## C$_{11}$H$_{17}$ClO$_2$ (space group #2)
r²SCAN with spin–orbit coupling results
r2SCAN+SOC band gap: 4.60 eV

## MnRuIrAl (space group F-43m)
r2SCAN results
nearest-neighbour Mn–Ir distance: 2.59 Å
nearest-neighbour Mn–Ru distance: 2.59 Å
nearest-neighbour Ru–Al distance: 2.59 Å

## Sr2AuGa3Ge4 (space group P-4m2)
r2SCAN results
unscreened plasma frequency: 5.01 eV
√⟨v_F²⟩: 8.69 ×10⁵ m/s
electrical resistivity times electron MFP: 19.2 ×10⁻¹⁶ Ω m²
minimum plasma energy ħω_p: 1.61 eV
largest intraband plasma frequency: 6.02 eV
ρλ product along the best axis: 13.6 ×10⁻¹⁶ Ω m²

## LaGeI (space group #164)
r²SCAN+rVV10 results
reflectivity (450 nm): 30 %
reflectivity (550 nm): 37 %
reflectivity (633 nm): 46 %
reflectivity (650 nm): 47 %

## RbLiRuF6 (space group P312)
r2SCAN results
average spin moment per Ru atom including induced moments: 2 μB

## barium cerium tin oxide Ba$_3$CeSn$_2$O$_9$ (space group #164)
HSE06 results
calculated bandgap energy: 3.99 eV

## lithium titanium oxide Li$_8$TiO$_6$ (space group #185)
r2SCAN results
average QTAIM charge of Li: 0.88 e
average QTAIM charge of Ti: 2.17 e
average QTAIM charge of O: -1.53 e

## Ca$_2$In$_5$Sn intermetallic (space group #55)
r2SCAN results
nearest-neighbour Ca–Sn distance: 3.26 Å
smallest indium–indium separation d$_{min}$: 3.28 Å

## C$_{16}$H$_{16}$N$_2$ (space group #14)
r²SCAN+rVV10 results
electron mass 4° off the a-axis: 2.8 m0
electron effective mass along b: 6.1 m0
electron effective mass in a direction tilted 4 degrees from the perpendicular to the ab plane: 15 m0

## barium mercury oxide Ba$_2$HgO$_3$ (space group #166)
r2SCAN results
valence-band separation E$_{v1}$ − E$_{v2}$: 0.00 eV

## rubidium gold zirconium telluride RbAuZrTe$_3$ (space group #11)
r²SCAN+rVV10 results
V/N: 31.6 Å^3/atom

## SrTi$_2$As$_2$O (space group #123)
r2SCAN results
d(log moment)/d(log volume): 2.65
incompressibility K: 70.0 GPa

## Nb2FeAu (space group P4/mmm)
r2SCAN results
formation energy from the elements: -0.02 eV per atom

## PuHIBr (space group #160)
r²SCAN+rVV10 results
nearest-neighbour Pu–H distance: 2.31 Å
nearest-neighbour Pu–Br distance: 2.99 Å
nearest-neighbour H–I distance: 3.15 Å

## YScIr intermetallic (space group #62)
r2SCAN results
real dielectric function ε$_1$(633 nm): 2.7
imaginary part of the relative permittivity at 633 nm: 16

## Au$_2$TiSn intermetallic (space group #123)
r2SCAN results
density of electronic states at ε$_F$: 0.46 per eV per atom